| crystal | space group | system | method | remark | result |
|---|---|---|---|---|---|
| BaMgP2O7 | P21/c | at 300 K | r2SCAN meta-GGA | - | four-phonon share of heat-carrying phonon scattering in per cent 10; percentage of κ_lat carried by phonon coherences 28 |
| Sc3Ir5Si2 | P4/mbm | - | r2SCAN meta-GGA | - | asymmetry parameter η of the Si EFG tensor 0.44 |
| CdCl6Mn2 | P-31m | - | r2SCAN+SOC | - | Mn orbital magnetic moment (spin quantization axis along c) 0.005 μ_B; Mn orbital moment for magnetization along [1 −1 0] 0.004 μ_B |
| Ga4Ir2Sr3 | C2/m | 193Ir Mössbauer spectrum | r2SCAN meta-GGA | - | quadrupole splitting ΔEQ of Ir -1.51 mm/s; Vzz(Ir) -8.65 ×10²¹ V/m²; asymmetry parameter η of the Ir EFG tensor 0.92 |
| BaIMnO2 | Cmcm | - | r2SCAN meta-GGA | - | TMF 204 K; ΘCW -219 K |
| F3La | P6_3/mmc | electrons | HSE06+SOC | The electrons are so heavy that they may hop rather than move in bands, which the calculation assumes | maximum PF/τ at 900 K 3.8 ×10¹⁰ W/(m K² s) |
| CSe2Ta2 | P-3m1 | - | r2SCAN+rVV10 | - | universal anisotropy index A^U 4.8 |
| Ga10La2Rh | I4/mmm | - | r2SCAN meta-GGA | - | 44 component of the elastic stiffness tensor in Voigt notation 20.1 GPa |
| ClO4PrS | P2_1/c | calculated at 300 K | r2SCAN meta-GGA | - | four-phonon share of heat-carrying phonon scattering in per cent 15; percentage of κ_lat carried by phonon coherences 28 |
| N8Si5Sr2 | Pmn2_1 | - | r2SCAN meta-GGA | - | hole polaron effective mass 3.9 mₑ |
| C16H12CoN8 | P-1 | - | r2SCAN+rVV10 | - | Co 3d electron count per atom (filled states) 7.2; centre of gravity of the occupied Co 3d states with respect to the top of the valence band -2.04 eV; C 2p electron count per atom (filled states) 2.6; centre of gravity of the occupied C 2p states with respect to the top of the valence band -5.36 eV; N 2p electron count per atom (filled states) 3.6; centre of gravity of the occupied N 2p states with respect to the top of the valence band -5.01 eV |
| Sr3CaHf4O12 | Pm | holes | r2SCAN+SOC | - | maximum PF/τ at 900 K 40 ×10¹⁰ W/(m K² s) |
| B12BrCs3H12 | R-3m | calculated at 300 K | r2SCAN meta-GGA | - | a-axis κph within one 100 nm crystallite 0.47 W/mK; intragranular κ_lat along the b axis (grain size 100 nm) 0.47 W/mK; intragrain lattice thermal conductivity along c for a grain size of 100 nm 0.51 W/mK |
| Ba3H12Ir2 | P-3m1 | 193Ir Mössbauer spectrum | r2SCAN meta-GGA | - | quadrupole splitting ΔEQ of Ir -0.16 mm/s; Vzz(Ir) -1.01 ×10²¹ V/m²; asymmetry parameter η of the Ir EFG tensor 0.00 |
| pyrite-type OsS2 | Pa-3 | at the r2SCAN geometry | G₀W₀@r2SCAN | - | calculated minimum direct energy gap 0.56 eV |
| AlInS3 | Cmc2_1 | - | r2SCAN meta-GGA | - | powder SHG coefficient 4.57 pm/V; maximum SHG coefficient d for parallel pump and harmonic polarizations 6.20 pm/V |
| Bi6GeSe10 | R-3m | holes | r2SCAN+SOC | The undoped crystal's own electrons and holes change the coefficient by 10 μV/K or more up to 10¹⁸ per cm³ at 300 K, up to 10¹⁹ at 600 K and up to 10²⁰ at 900 K, and the second set's often at heavier doping and lower temperature too. Those values, of which some even have their sign reversed, hang on the gap, and on giving electrons and holes the same relaxation time. r2SCAN usually makes a gap too narrow. HSE06 gives these bands a gap of 0.18 eV | maximum PF/τ at 300 K 14 ×10¹⁰ W/(m K² s) |
| tetragonal BiOI | P4/nmm | - | HSE06+SOC | - | intrinsic Seebeck coefficient along the a axis at 900 K -577 μV/K; Sc (undoped, 900 K) 592 μV/K |
| CaNb2O4 | Pbcm | F on the O site (FO), Wyckoff position 4d (0.49, 0.64, 0.25) | r2SCAN with HSE06 band edges | further charges may be stable | (-/+) level relative to the valence band maximum 0.93 eV; (-/+) level's depth below the conduction band minimum 1.15 eV |
| Cu2O7Sr4 | P2_1/c | native Cu interstitial (Cu_i) | r2SCAN with HSE06 band edges | further charges may be stable | (+/3+) level relative to the valence band maximum 0.27 eV |
| V2CoPt3 | Cmmm | - | r2SCAN+SOC | - | orbital moment μL of Co for b-axis magnetisation 0.077 μ_B |
| Au2CaCuIn3Y2 | Amm2 | - | r2SCAN meta-GGA | - | Vzz(Au) 24.1 ×10²¹ V/m²; asymmetry parameter η of the Au EFG tensor 0.24 |
| BLa2MnPt6 | R-3m | - | r2SCAN meta-GGA | - | Vzz(Pt) -23.6 ×10²¹ V/m²; asymmetry parameter η of the Pt EFG tensor 0.27 |
| CsF6NaTc | P-31c | - | r2SCAN+SOC | - | Tc orbital magnetic moment (spin quantization axis along c) -0.053 μ_B; F orbital magnetic moment (spin quantization axis along c) 0.003 μ_B; Tc orbital moment for magnetization along [1 −1 0] -0.052 μ_B; F orbital moment for magnetization along [1 −1 0] 0.003 μ_B |
| BiGaIr2S6 | P21/m | Mn on Ir's site, site 2e at 0.25 0.25 0.75 | r2SCAN with HSE06 band edges | further charges may be stable | (-/0) level relative to the valence band maximum 0.61 eV; (-/0) level's depth below the conduction band minimum 1.03 eV |
| GeMnO6Ti2 | R3 | - | r2SCAN+U | - | Mn RMS displacement per axis at 298 K 0.102 Å; Ti RMS displacement per axis at 298 K 0.081 Å; Ge RMS displacement per axis at 298 K 0.084 Å; O RMS displacement per axis at 298 K 0.095 Å |
| CoGa2MnRh4 | P4/mmm | - | r2SCAN meta-GGA | - | mean atoms-in-molecules (AIM) charge on Mn 0.86 e; mean atoms-in-molecules (AIM) charge on Co 0.50 e; mean atoms-in-molecules (AIM) charge on Rh -0.63 e; mean atoms-in-molecules (AIM) charge on Ga 0.57 e |
| AuBa6P3 | P2_1/m | - | r2SCAN+rVV10 | - | Vzz(Au) 23.8 ×10²¹ V/m²; asymmetry parameter η of the Au EFG tensor 0.99; magnitude of CQ(Au) 315 MHz; highest nuclear quadrupole resonance frequency of gold 181 MHz |
| NaYS2(0001) deposited on rhombohedral GeTe(11-20) | - | - | r2SCAN+rVV10 with HSE06 band edges | this method missed its lab check | VBO (NaYS2 relative to GeTe) 0.03 eV |
| Mg5IrAu2 | Pbam | 193Ir Mössbauer spectrum | r2SCAN meta-GGA | - | quadrupole splitting ΔEQ of Ir -0.88 mm/s; Vzz(Ir) -5.42 ×10²¹ V/m²; asymmetry parameter η of the Ir EFG tensor 0.54 |
| Pt2SiSn | Pmmn | - | r2SCAN meta-GGA | - | Vzz(Pt) -16.8 ×10²¹ V/m²; asymmetry parameter η of the Pt EFG tensor 0.14; asymmetry parameter η of the Si EFG tensor 0.00 |
| film of Al0.7Si0.3O1.65 on single-layer WS2 | - | - | r2SCAN meta-GGA | a learned potential made the glass; this method failed its lab check | ρ (insulator) 2.523 g/cc; optical dielectric constant of the insulator 2.377 |